| Crystal | Case | Theory | Remark | ⟨Sm–X⟩ bond length [Å] | Effective number of neighbours coordinating samarium | ⟨Al–X⟩ bond length [Å] | Effective number of neighbours coordinating aluminum |
|---|---|---|---|---|---|---|---|
| SmAlO3 (hexagonal, 4H polytype) | stress-free, space group P31c | r²SCAN+rVV10 | not checked against measurements; the 4H hexagonal cell's phonons weren't tested | 2.473 | 7.6 | 1.882 | 5.9 |